fcc lanthanum trihydride, (1 1 0)-oriented surface, 9.7 Å thick layer / PET-OMat-S (machine-learned potential) / surface energy: 0.79 J/m2
ScZnAlO4 (space group R3m), (11-20) surface, 6.5 Å film / DFT (PBE) (remark: doubtful: it includes the strain energy of another functional's geometry) / surface energy: 0.22 J/m2
wurtzite indium antimonide, (11-20)-oriented surface, 4.5 Å thick layer / MACE-MPA-0 (machine-learned potential) / surface energy: 0.32 J/m2
D019 MoRh<sub>3</sub> (space group #194), (0001)-oriented surface, 8.7 Å thick layer / PET-OMAD-S (machine-learned potential) / surface energy: 2.35 J/m2
wurtzite BP (space group P63mc), (11-20) surface, 6.3 Å film / RPBE (remark: doubtful: it includes the strain energy of another functional's geometry) / surface energy: 1.53 J/m2
LiNbO3-type zinc metagermanate (space group #161), (11-20)-oriented surface, 7.5 Å thick layer / rigid-ion Morse (force field) / surface energy: 1.85 J/m2
Fe<sub>2</sub>Pt<sub>3</sub>Ni (space group #10), (0 0 1)-oriented surface, 13.2 Å thick layer / SevenNet-0 (machine-learned potential) / surface energy: 1.30 J/m2
Fe<sub>2</sub>ZrSi<sub>2</sub> (space group #139), (1 0 0)-oriented surface, 3.8 Å thick layer / DFT-LDA (remark: doubtful: it includes the strain energy of another functional's geometry) / surface energy: 2.80 J/m2
anatase-type ZrO2 (space group I41/amd), (110) surface, 4.3 Å film / DFT (PBE) / surface energy: 1.63 J/m2 [expt.: ZrO2 (monoclinic, P21/c): mean surface energy 1.9 J/m² (surface enthalpy, derived from experimental data)]
B2 NiMn (space group Pm-3m), (110) surface, 10.1 Å film / MEAM (force field) / surface energy: 1.41 J/m2
Hf<sub>2</sub>Ti<sub>2</sub>C<sub>3</sub>N (space group #166), (11-20)-oriented surface, 4.7 Å thick layer / DFT-LDA (remark: doubtful: it includes the strain energy of another functional's geometry) / surface energy: 3.99 J/m2
alpha-nickel(II) sulfide, (10-10)-oriented surface, 11.9 Å thick layer / r2SCAN meta-GGA (remark: doubtful: it includes the strain energy of another functional's geometry) / surface energy: 0.60 J/m2